DFT results

the reaction CH3CH2I* → CH2CH2I* + H* on Ru(0001) precovered with 2.9 PF3 per nm² (1.02 nm² cell) was studied in rev-vdW-DF2 (remark: this method missed its lab check on clean surfaces' barriers), where its ETS − EIS, with the adsorbed reactant as initial state equals 0.89 eV.
Within rev-vdW-DF2, the reaction Ir(acac)3* → Ir(acac)2* + acac* on Ir(211) predosed with 1.1 acac per nm² (1.82 nm² cell, acac: acetylacetonate) (remark: this method missed its lab check on clean surfaces' barriers; DFT didn't follow the whole path) is found to have an ETS − EIS, with the adsorbed reactant as initial state of 1.23 eV.
Within rev-vdW-DF2, O2* dissociation to 2 O* on acac/Rh(211) at 1.7 acac/nm² (1.78 nm² cell, acac: acetylacetonate) (remark: this method missed its lab check on clean surfaces' barriers; an adsorbed state may be short-lived) is found to have an ETS − EIS, with the adsorbed reactant as initial state of 0.18 eV.
Within optB88-vdW//rev-vdW-DF2, N2O* → NO* + N* on ethylbenzene-precovered Mo(110) (1.7 molecules/nm²) (1.75 nm² cell, PhEt: ethylbenzene) (remark: the same calculation in rev-vdW-DF2 missed its lab check on clean surfaces' barriers; it may split as it lands; the search may have missed a lower arrangement of the layer) is found to have an ETS − EIS, with the adsorbed reactant as initial state of 0.49 eV.